DFT results

formula & symmetry & case & method & result & experimental value \\
\hline
rhombohedral Sc$_2$Y$_2$AlN$_5$ & R3m, no. 160 & +2.25% biaxial strain in the (0001) plane, other dimensions held & DFT (PBEsol) & strain energy 16.87 meV/atom; mean biaxial stress (tension positive) 9.896 GPa & - \\
3C-SiC & F$\bar{4}$3m, no. 216 & +1% biaxial strain in the (001) plane & GFN1-xTB (tight binding) & m$_e$* 0.44 mₑ & unstrained SiC (zincblende, F-43m): electron mass 0.31 m_e \\